Calculated properties

Compound  Symmetry  Method  Remark  Energy of mixing ΔE_mix (reference states: RbLiCdS₂ and RbLiCdSe₂, both in space group I4̄m2) [meV atom⁻¹]
RbLiCdSeS  C222₁  LDA  doubtful: it includes the strain energy of another functional's geometry  3.259
Rb₂Li₂Cd₂SeS₃  C2  HSE06  doubtful: it includes the strain energy of another functional's geometry  2.484